First-principles data

crystal & space group & functional & remark & result \\
\hline
AsNiV & P$\bar{6}$2m & r2SCAN & - & main component V$_{zz}$ of the EFG tensor at V -2.28 ×10²¹ V/m²; EFG asymmetry parameter η at the V site 0.20; abs(C$_Q$) for V 2.87 MHz; highest zero-field quadrupole resonance frequency of the V nuclei 0.611 MHz; main component V$_{zz}$ of the EFG tensor at Ni 1.19 ×10²¹ V/m²; EFG asymmetry parameter η at the Ni site 0.24 \\
As$_4$CoCr$_3$ & P2/m & r2SCAN & metallic, and in good metals electrons carry most of the heat & K/G 1.78; longitudinal sound velocity v$_L$ 5.37 km s⁻¹; transverse speed of sound 3.05 km s⁻¹; average acoustic velocity 3.39 km s⁻¹; Debye temp. 401 K; amorphous limit of the lattice thermal conductivity 1.0 W/mK \\
AuCa$_2$Ge & P4/mmm & r2SCAN & - & mean Bader effective charge Q$_B$ of Ca 1.37 e; mean Bader effective charge Q$_B$ of Au -1.29 e; mean Bader effective charge Q$_B$ of Ge -1.46 e \\
AgLa$_8$Rh$_5$ & I$\bar{4}$ & r2SCAN & - & heat of formation -0.7 eV per atom \\
CoB$_2$O$_4$ (cobalt metaborate) & C2/c & r2SCAN+U & - & n(Co 3d) per atom summed over filled states 7.2; occupied Co 3d band center relative to the valence band maximum -2.57 eV; n(B 2p) per atom summed over filled states 1.0; occupied B 2p band center relative to the valence band maximum -6.22 eV; n(O 2p) per atom summed over filled states 5.0; occupied O 2p band center relative to the valence band maximum -4.19 eV \\
HgI$_4$K$_2$Sn & C2/m & r2SCAN+rVV10 & - & heat of formation -1.0 eV per atom \\
NiS$_2$Ti & Pnma & r2SCAN & - & net magnetic moment μ 0.0 μB/atom \\
AlPt$_6$Zn$_8$ & R$\bar{3}$ & r2SCAN & - & free-carrier plasma frequency 5.69 eV; RMS Fermi velocity 7.56 ×10⁵ m/s; electrical resistivity times electron MFP 12.1 ×10⁻¹⁶ Ω m²; smallest intraband plasma frequency 5.56 eV; ħω_p (max) 5.76 eV; resistivity scaling figure of merit ρλ for the best axis 12.0 ×10⁻¹⁶ Ω m² \\